Calculated properties

ZrAs₂ [Pnma], r2SCAN structure, axes b < a < c; r2SCAN + Boltzmann transport with a constant mean free path (remark: not checked against measurements); transverse ordinary magnetoresistance Δρ/ρ_0 (three-axis mean, B × mean free path = 100 T·nm): 4.4 %; transverse ordinary magnetoresistance Δρ/ρ_0 (three-axis mean, B × mean free path = 1000 T·nm): 120 %; longitudinal orbital MR ratio [ρ(B) − ρ(0)]/ρ(0) at Bℓ = 100 T nm, three-axis mean: 1.3 %; longitudinal orbital MR ratio [ρ(B) − ρ(0)]/ρ(0) at Bℓ = 1000 T nm, three-axis mean: 23 %
InGaZnO4 [P2/m], interstitial O next to interstitial O, Ga and Zn ordered in rows, charge -2, C1 symmetry, local vibrational mode: the highest of 2, mainly a stretch of O-O; DFT (r2SCAN) (remark: its lab check passed, but had no case like this; the structure may be metastable in r2SCAN; may depend on the cell's size and k-points); ¹⁶O → ¹⁸O isotope shift of the harmonic frequency (both defect O atoms substituted): -25.1 cm-1; change in harmonic vibrational wavenumber when one ¹⁶O located 1.50 Å from the defect's oxygen is replaced by ¹⁸O: -23.6 cm-1
a 5-layer stack of WSe2 in AbA BcB AbA BaB CbC stacking, sites lettered from the bottom, anions in capitals; optB86b-vdW (remark: not checked against measurements); Δz between the facing atomic planes of layers 1 and 2 (bottom layer = 1): 3.197 Å; Δz between the facing atomic planes of layers 2 and 3 (bottom layer = 1): 3.198 Å; Δz between the facing atomic planes of layers 3 and 4 (bottom layer = 1): 3.188 Å; Δz between the facing atomic planes of layers 4 and 5 (bottom layer = 1): 3.198 Å
amorphous Ga₂O₃ (a-Ga₂O₃), H atom (of a hydroxyl; nearest O at 0.981 and 1.85 Å; its O has Ga at 1.92 Å (which has 4 O), Ga at 2.06 Å (5 O)) at interstitial H (charge -1; as a hydroxyl; nearest metals Ga at 2.4 Å, Ga at 2.5 Å, Ga at 2.5 Å, Ga at 2.6 Å and Ga at 2.9 Å); DFT (r2SCAN) (remark: such values missed their lab check, which had only other elements; a learned potential made the glass; metals trap two of the electrons, and in HSE06 such forms are almost never as stable as charge +1); ²H quadrupole coupling C_Q (eQV_zz/h): 0.240 MHz; EFG asymmetry parameter η: 0.05
CH₃CHCH(a) → CH₃CCH(a) + H(a) on the Mo(321) facet; RPBE//rev-vdW-DF2 (remark: no saddle was found on the path; the top lies below the separated reactants or products); forward barrier on the proposed reaction coordinate, measured from the adsorbed reactant: -0.07 eV
wurtzite AlN [P63mc], O on N's site, charge -1, atom: O with 3 Al at 1.74 to 1.83 Å, part of the defect; DFT (r2SCAN); QTAIM atomic charge of O in the ground state: -1.76 e
Gd-doped wurtzite GaN with Gd on 16.7% of cation sites, (0001) film at +3% biaxial strain, one quasi-random Ga40Gd8N48 cell, uniform polarization reversal through the layered hexagonal structure; r2SCAN+rVV10 (remark: 4f levels left out); V/N_cation at the transition state: 24.29 Å3; axial ratio c/a at the transition state: 1.441; theoretical E_gap (at the transition state): 1.61 eV
TiSi₂ [Fddd], carbon atoms inserted at random interstitial positions, 11.9 per 100 lattice sites; r2SCAN on PBEsol geometries (remark: a cell changed shape, which a film might not allow); approximate relative contribution of titanium to the PDOS at E_F: 80 %; approximate relative contribution of silicon to the PDOS at E_F: 16 %; approximate relative contribution of carbon to the PDOS at E_F: 4 %
gaseous Ga(NEtMe)3⁺, doublet, cation of: tris(ethylmethylamido)gallium; ωB97X-D3(BJ); charge on the Ga atom from Hirshfeld population analysis (HPA): 0.59 e; least positive Hirshfeld charge on one ethylmethylamido ligand: -0.05 e; most positive Hirshfeld charge on one ethylmethylamido ligand: 0.47 e; Hirshfeld spin population ρ_spin(Ga): 0.02; lowest Hirshfeld spin population on one ethylmethylamido ligand: 0.01; highest Hirshfeld spin population on one ethylmethylamido ligand: 0.95
isolated neutral H–Sb atom pair, lowest electronic state found; scalar-relativistic r2SCAN; HOMO energy at 0.05 Å: -5.60 eV; HOMO energy at 0.07 Å: -5.61 eV; HOMO energy at 0.1 Å: -5.66 eV; HOMO energy at 0.125 Å: -5.69 eV; HOMO energy at 0.15 Å: -5.69 eV; HOMO energy at 0.2 Å: -5.72 eV
Al(NMe2)3 adsorbed on fluorinated monoclinic HfO2(-111), with 18.3 F per nm², coverage 0.76 per nm², intact; r2SCAN+rVV10 (remark: not checked against measurements; counts from the monomer, though the vapour can be largely dimers; the surface is metastable, as it has a lower form; a bond of the surface opens); adsorption energy, negative when adsorption is favourable: -1.96 eV
the Σ51 (117)[1-10] symmetric tilt grain boundary in fluorite NiSi2; DFT (r2SCAN) (remark: not checked against measurements; a lower structure may exist; may depend on the cell's size); excess energy of the grain boundary per unit area: 0.923 J m⁻²; excess volume per area, ΔV/A: 0.56 Å
zinc-blende InP [F-43m], interstitial Co; r2SCAN+rVV10 with HSE06 band edges (remark: a lower state may be missing; a charge may not be stable; a further charge may be stable); highest stable charge state: 2 e
Ta₂O₅ (amorphous, 4.7 surface OH per nm²), C atom (in C2H6Al; bonded to 3 H and Al; one of 2 alike) of the adsorbed product of the step O-H* + AlMe3 → O-AlMe2* + CH4, coverage 0.79 per nm²; PBEsol ΔSCF on r2SCAN+rVV10 geometries (remark: not checked against measurements; one small patch, and a learned potential made the glass; the surface is metastable, as it has a lower form; the product may have lower forms); C 1s XPS chemical shift vs. gas-phase Al(CH3)3 (its C bonded to 3 H and Al): -2.06 eV
splitting of Ti(C₂H₄)Br₃* into TiBr₃* and C₂H₄* on the Al₃Ti(110) surface with aluminum as the outermost layer; RPBE//rev-vdW-DF2; reaction barrier measured from the adsorbed reactant: 0.45 eV
RuAl [Pm-3m], (5 4 -1) surface, unreconstructed, vicinal to (110); LDA on rescaled PBEsol geometries (remark: not checked against measurements); work function Φ: 4.93 eV